Simulation summary

crystal & space group & theory & density of states within about 0.2 eV of the Fermi level [states/eV per atom] \\
\hline
Ni3In2Ge & P6/mmm & r2SCAN+rVV10 & 0.531 \\